{"compound": "rhombohedral MoS2", "system": "La_Mo", "method": "DD-RSH-CAM", "remark": "may be too deep; less sure for a partly filled d or f shell; a charge may not be stable; this method missed its lab check", "Ec − ε(2-/3-) [eV]": 0.25}
{"compound": "zinc-blende InP", "space_group": "F-43m", "system": "Ni on In's site, in its lowest form at each charge", "method": "HSE", "one third of the trace of the isotropic elastic dipole tensor, Tr(P)/3, in the 0 charge state (positive if the defect expands the lattice) [eV]": -8.0}
{"compound": "diffusive transport of aluminum in the bulk of rhodium", "method": "GGA-PBEsol", "remark": "the same calculation in r2SCAN missed its lab check", "excess energy of Al on a substitutional site over the most favorable Al configuration there [eV]": 0.00, "energy of the Al_Rh–v_Rh pair above the most favourable Al configuration there [eV]": 2.01}
{"compound": "bare zinc-blende ZnS(110)", "system": "C atom (bonded to 3 H and Si; one of 3 alike) of intact adsorbed SiMe3Cl, surface coverage 0.82 nm⁻²", "method": "r2SCAN ΔSCF on r2SCAN+rVV10 geometries", "remark": "its lab check passed, but had no case like this", "C 1s BE (vs. E_vac of the adsorbate-free surface, one-point calibration to experiment) [eV]": 290.11}
{"compound": "H2O adsorbed on the Ru(0001) surface precovered with 11.8 × 10^14 F atoms/cm²", "system": "lateral cell area: 1.02 nm²", "method": "rev-vdW-DF2", "net atoms-in-molecules (AIM) charge of the adsorbate [e]": 0.19, "ΔWF on adsorption [eV]": -0.16, "wavenumber of the stiffest harmonic adsorbate mode [cm^-1]": 3274}
{"compound": "polar orthorhombic (Pca21) Hf0.5Zr0.5O2 with N on 3.12% of the anion sites and compensating vacancies on 1.56% of the O sites", "system": "(001) film at -2% biaxial strain, one quasi-random Hf16Zr16O61N2 cell, single domain, axis 1 the long one and 3 along the polarization as counted from fluorite", "method": "r2SCAN+rVV10", "remark": "not checked against measurements", "stiffness tensor element c44 [GPa]": 90, "stiffness tensor element c55 [GPa]": 100, "stiffness tensor element c66 [GPa]": 140}
{"compound": "amorphous indium-zinc oxide (2:1 In:Zn)", "system": "O atom (bonded to 4 In; to 3 In without the defect; 2.45 Å from the defect) at an O vacancy holding one H (charge +1; as H on metal; the missing O was bonded to 3 In and 1 Zn; nearest metals In at 1.9 Å, In at 2.3 Å, In at 2.3 Å, Zn at 2.7 Å and In at 3.3 Å)", "method": "HSE06 on r2SCAN geometries", "remark": "such values missed their lab check; a learned potential made the glass", "¹⁷O quadrupole coupling C_Q (eQV_zz/h) [MHz]": 3.66}
{"compound": "GaN (P63mc) with Hf on 6.25% of the Ga sites (2.7×10²¹ cm⁻³)", "system": "periodic array of neutral dopants, at the undoped r2SCAN lattice, no spin-orbit coupling", "method": "TASK on r2SCAN geometries", "remark": "not checked against measurements", "unfolded spectral weight at the Fermi level [%]": 61, "fraction of the band's weight on hafnium at the Fermi surface [%]": 15, "band weight on replaced host atom (undoped, at FS) [%]": 2.3}
{"compound": "tetragonal (P42/nmc) HfO2 with N on 3.12% of the anion sites and compensating vacancies on 1.56% of the O sites", "system": "clamped to the polar phase's (001) plane at 0% biaxial strain, in its own lowest orientation, Hf32O61N2 cell", "method": "DFT-LDA", "remark": "not checked against measurements; the tetragonal cell is distorted, and is tetragonal only on average", "shortest edge length of the pseudo-cubic unit cell [Å]": 4.980, "intermediate pseudocubic lattice constant [Å]": 5.036, "longest pseudocubic lattice parameter [Å]": 5.178}
{"compound": "MgO", "space_group": "Fm-3m, No. 225", "system": "Al_Mg-Va_Mg, charge +1, spin 1, about C2v symmetry, nucleus: Mg with 6 O at 2.05 to 2.14 Å, 2.14 Å from the atom with the most spin, mean of 4 alike", "method": "HSE", "remark": "the isotropic part lacks core polarization", "isotropic HFCC of magnesium-25 [MHz]": 1.07, "anisotropic ²⁵Mg hyperfine coupling constant b (A∥ = a + 2b) [MHz]": -0.11}
{"compound": "amorphous InGaZnO4", "system": "nearest metal to an H on metal at interstitial H (charge -1)", "method": "HSE06 ΔSCF on r2SCAN geometries", "remark": "not checked against measurements; a learned potential made the glass; some sites aren't minima in HSE06; some sites include a lasting rearrangement of the glass; most sites probably have a lower form", "1σ spread of the Ga 2p core-level binding-energy shift over 18 sites where that atom is Ga [eV]": 0.26}
{"compound": "interstitial Ti impurity in hydrogenated silicon nitride dielectric (amorphous SiN:H, [H] = 20 at.%)", "system": "EF = E_CBM − Eg/2", "method": "DD-PBE0 on r2SCAN geometries", "remark": "not checked against measurements; the glass is a bond-switching model; no lower charge was tried", "ground-state charge state [e]": 1}